Calculated properties

amorphous Y2Si2O7, one Ne atom, at one cell's lowest site, centred 2.5 Å from the nearest atom of the undisturbed glass, closest contact Ne to O 2.56 Å, at rest / r2SCAN+rVV10 (remark: a learned potential made the glass) / Bader charge of Ne: -0.03 e / largest displacement of an atom of the glass: 0.06 Å / strain energy of the glass: 0.02 eV